DFT results

compound  symmetry  system  theory  remark  log10 of the fluorine solubility (atoms per host atom) at 100 °C  log10 of the fluorine solubility (atoms per host atom) at 400 °C  log10 of the fluorine solubility (atoms per host atom) at 800 °C
cubic palladium  Fm-3m  F interstitial (F(i)), under 1 bar of F2, if no compound forms  r2SCAN+rVV10 on rescaled r2SCAN geometries  not checked against measurements; run without spin, though r2SCAN would give the crystal moments  -17.6  -11.5  -8.6
hexagonal tungsten carbide  P-6m2  F interstitial (F(i)), under 1 bar of F2, if no compound forms  PBEsol on rescaled r2SCAN geometries  not checked against measurements  -42.9  -26.1  -18.3